Calculated properties

r2SCAN+rVV10 predicts that diamond(100)-(2×1), with one H on each dimer atom, after replacing 7.9 H per nm² by F (1.01 nm² cell) (remark: from a provisional projection) has a mean ICOHP for F-C pairs where the added F binds to 1 C of -11.76 eV and an ICOBI_avg (F–C) for added F with 1 F–C bonds of 0.87.